Simulation summary

At the DFT (PBE) level, NiCuAl [F-43m] (on the lattice of PtCuAl) shows a density of states within about 0.2 eV of the Fermi level of 0.629 states/eV per atom, a mean Fermi velocity of 6.381 10⁵ m/s and a largest spin moment on one atom of 0.000 μB.